Computed values

Task: estimate the DFT (r2SCAN) result for a (011)-oriented Ag2HgSnTeSe3 surface [P1] (remark: perhaps lowered by a distortion).
Answer: surface energy 0.23 J/m2

Task: estimate the BEEF-vdW, on RPBE's structures result for a (101)-oriented ZrIrSi surface [Pnma].
Answer: adsorption energy of H by BEEF-vdW -0.73 eV

Q: What does DFT (r2SCAN) give for a (20-1)-oriented K4OsO4 surface [C2/m]?
A: The adsorption energy of OH by r2SCAN is -0.43 eV, the adsorption energy of OOH by r2SCAN is 2.58 eV and the adsorption energy of OH less that of OOH by r2SCAN is -3.009 eV.

Q: What does r2SCAN+rVV10 give for a (100)-oriented Eu2Zn2P3 surface [C2/m]?
A: The work function is 4.09 eV.

Q: What does the study of a defect (r2SCAN, along one configuration coordinate) give for K on Ba's site in Ba3Te2O9 [P63/mmc]?
A: The width of the defect's emission band at half its height, at 300 K is 0.68 eV and the defect's Huang-Rhys factor is 22.9.

Task: estimate the r2SCAN+U result for vanadium pentoxide [P-3m1].
Answer: net magnetic moment 0.00 μB/atom

Task: estimate the the study of a defect (r2SCAN+rVV10, against HSE06's band edges) result for substitutional tin on the selenium site (SnSe) in Ge4SeS3 [P-1].
Answer: defect's formation energy in mid-gap, under the growth that favours it 2.22 eV

Q: What does DFT (r2SCAN) give for the (20-21) surface of EuPd2Al3 [P6/mmm]?
A: The surface energy is 1.29 J/m2.

Q: What does r2SCAN+rVV10 give for HfSn [P2_13]?
A: The density is 11.12 g/cm³, the energy above competing phases is 103 meV/atom, the cohesive energy is 5.42 eV/atom and the states at Fermi level is 0.85 per eV per atom.

Task: estimate the DFT (r2SCAN) result for a (510)-oriented Fe4Co5Ge surface [C2/m].
Answer: work function 4.84 eV

Task: estimate the DD-r2SCANH with spin-orbit coupling result for NaSbSe2 [R-3m].
Answer: calculated band gap 1.20 eV
Experimentally, NaSbSe2 (Fm-3m) has a band gap of 1.3 eV (298 K, approximate).

Task: estimate the r2SCAN+rVV10 result for BaCaGe [Pnma].
Answer: net magnetic moment 0.00 μB/atom